Calculations on ScSbS3 [C2/m] with rev-vdW-DF2 yield a conduction-band effective mass of 0.66 m₀. Calculations on Cs2RbAg3As2 [R-3m] with r2SCAN meta-GGA yield a conduction-band effective mass of 0.46 m₀. Calculations on Hf2SSe3 [Pmn2_1] with mTASK yield a conduction-band effective mass of 0.59 m₀. Calculations on Sn2HfS2Se4 [C2/m] with r2SCAN+D3(BJ) yield a conduction-band effective mass of 0.69 m₀.